DFT results

Fd-3m Si_(1−x)B_x with x = 0.463% (2.3×10²⁰ substitutional B atoms per cm³), periodic array of neutral dopants, at the undoped r2SCAN lattice / r2SCAN (remark: the same calculation in HSE06 missed its lab check) / Δm*<sub>opt</sub>/m*<sub>opt</sub> due to SOC (undoped host, rigid bands, same p) 5 %
amorphous indium gallium zinc oxide with an atomic ratio of In:Ga:Zn = 3:1:2, Zn atom (bonded to 4 O at 1.96 to 2.07 Å), defect-free, quenched sample 3 / r2SCAN (remark: such values missed their lab check; a learned potential made the glass) / nuclear quadrupole coupling constant C_Q of ⁶⁷Zn 19.2 MHz / η (EFG) 0.78
gold (Fm-3m), freestanding NW (wire axis ∥ [110], D = 1.33 nm), 23 atoms per repeat / r2SCAN (remark: not checked against measurements) / energy per atom relative to the bulk crystal at 0 K 0.328 eV atom⁻¹ / excess energy normalized by the nominal surface area at 0 K 0.99 J/m2
the reaction HI* + Cl* → HCl* + I* on Ru(0001) precovered with 7.9 Cl per nm², 1.02 nm² cell / optB88-vdW//rev-vdW-DF2 (remark: the same calculation in rev-vdW-DF2 missed its lab check on clean surfaces' barriers; the barrier may be too high, as the path starts above the reactants' lowest state) / E<sub>a</sub> of the reverse step, with the products adsorbed apart as the reference 1.42 eV